Computed values

When the elementary step Al(C2H5)F2* → AlF2* + C2H5* on RuAl(110) with mixed Al/Ru termination is calculated with optB88-vdW//rev-vdW-DF2 (remark: this method puts whole depositions too far uphill), the reaction energy with each species adsorbed separately is -0.10 eV.
When the reaction Al(CH3CH(CH2)CH3)2F* → Al(CH3CH(CH2)CH3)F* + CH3CH(CH2)CH3* on Al-terminated NiAl(100) is calculated with rev-vdW-DF2 (remark: this method puts whole depositions too far uphill), the reaction energy with each species adsorbed separately is -0.42 eV.